Computed values

According to LDA, MgYCu4 (F-43m) has a calculated band gap of 0.0 eV. At the LDA level, gold substituting for magnesium (Au_{Mg}) in cubic intermetallic CaMgAg₄ (F4̄3m, #216) (1 out of 4) shows a density of states within about 0.4 eV of the Fermi level of 0.465 states/eV per atom.